{"formula": "amorphous InGaZnO4 of low density (5.53 g/cm³)", "case": "Ga atom (bonded to 5 O; 3.34 Å from the defect) at an O vacancy holding two H (charge 0; as two H on metals; the missing O was bonded to 1 In and 2 Ga; nearest metals Ga at 1.6 Å, In at 2.2 Å, Ga at 2.5 Å, Zn at 2.9 Å and Ga at 3.6 Å)", "xc": "LAK on r2SCAN geometries", "remark": "such values missed their lab check; a learned potential made the glass", "⁷¹Ga quadrupole coupling constant (C_Q) [MHz]": 20.2}